DFT results

GaP (gallium monophosphide) in F-43m, Y solute atom at an Ga lattice site, coherent TB on (111),, twinned by rotation, not reflection, net charge 0 by r2SCAN (VASP) → net atomic charge of Y from Bader analysis, site nearest the fault plane 1.8 e, minimum Y–P separation for the site nearest the fault plane 2.636 Å, distance of the Y atom from its nominal position when occupying the site nearest the fault plane 0.03 Å, Bader charge on Y in the bulk-like region far from the fault 1.8 e, d_min(Y–P) far from the fault 2.636 Å, off-center displacement of Y far from the fault 0.02 Å
an extra Y atom in amorphous Si4O5N2, charge +3, mean over cells' lowest sites by r2SCAN meta-GGA (remark: a learned potential made the glass) → QTAIM charge of Y 2.31 e, total magnetic moment 0 Bohr magnetons
cubic Y2O3 in Ia-3, Si on Y's site next to interstitial O, charge -1, on the Y site with 6 O at 2.25 to 2.33 Å by r2SCAN meta-GGA → net Bader charge of one yttrium atom located 3.8 Å from the centre of the defect 2.21 e, net Bader charge of one yttrium atom located 4.5 Å from the centre of the defect 2.20 e, net Bader charge of one yttrium atom located 4.6 Å from the centre of the defect 2.20 e
W (wolfram) in Im-3m, substitutional Y on the W site at the maximum of the generalized stacking fault energy (GSFE) curve for 1/2[1-11] slip on the (110) plane by r2SCAN meta-GGA → net atomic charge of Y from Bader analysis, site nearest the fault plane 1.31 e, nearest-neighbor distance of Y on the site nearest the fault plane 2.824 Å, Bader charge on Y in the bulk-like region far from the fault 1.28 e, dNN(Y) far from the fault 2.813 Å, relaxation volume far from the fault 6.9 Å³